Simulation summary

At the DFT-r2SCAN level, scandium rhodium carbide (ScRh<sub>3</sub>C) (Pm-3m, cubic) shows a root-mean-square displacement of Sc along one axis at 0 K of 0.046 Å, a root-mean-square displacement of Rh along one axis at 0 K of 0.037 Å and a root-mean-square displacement of C along one axis at 0 K of 0.056 Å.
According to r2SCAN+U, nickel iron palladium oxide (Ni<sub>2</sub>FePdO<sub>6</sub>) (R3, rhombohedral) (at T = 600 K) (remark: metallic, and in good metals electrons carry most of the heat; the lattice part leaves out scattering by electrons, so may be too high) has a lattice contribution to the thermal conductivity parallel to a of 6.8 W/m-K, a lattice thermal conductivity κ<sub>l</sub> in the b direction of 6.8 W/m-K and a lattice thermal conductivity along the c axis of 6.9 W/m-K.
At the DFT-r2SCAN level, BaMg<sub>3</sub>(P<sub>2</sub>O<sub>7</sub>)<sub>2</sub> (P2<sub>1</sub>/c, monoclinic) shows a phonon cutoff frequency of 1247 cm^-1, a zone-center wavenumber ν<sub>LO</sub> of the highest longitudinal mode of 1247 cm^-1, an average phonon frequency of 500 cm^-1, a Θ<sub>D</sub> from the first moment of the phonon DOS of 960 K, a largest phonon band gap of 164 cm^-1 and an E<sub>ZPE</sub> of 93.1 meV atom⁻¹.
At the r2SCAN+SOC level, positive charge carriers (holes) in Ba<sub>2</sub>BN<sub>2</sub>F (Pnma, orthorhombic) shows a peak τ-scaled power factor σS²/τ at 300 K under the constraint abs(S) ≥ 100 μV K⁻¹ of 9.5 ×10¹⁰ W/(m K² s).